DFT results

[DFT-PBEsol] L21 Ni2MnSn: density of states within about 0.2 eV of the Fermi level = 0.657 states/eV per atom, mean Fermi velocity = 4.358 10⁵ m/s, spin polarisation near the Fermi level = -28.25 %, largest spin moment on one atom = 3.356 μB
[DFT-PBE] TaC (tantalum(IV) carbide), thin film exposing the (001) face, about 11 Å thick: work function = 3.44 eV
[PET-MAD-S 1.6 (machine-learned potential)] GaSe (gallium monoselenide) in P6_3/mmc, (10-10) slab, 13.0 Å film: surface energy = 0.26 J/m2
[r²SCAN+rVV10] ZrTiS2Se2 in P-3m1, neutral Zr vacancy, 24-atom cell, from the pure elements (remark: doubtful: it includes the strain energy of another functional's geometry): formation energy = 9.58 eV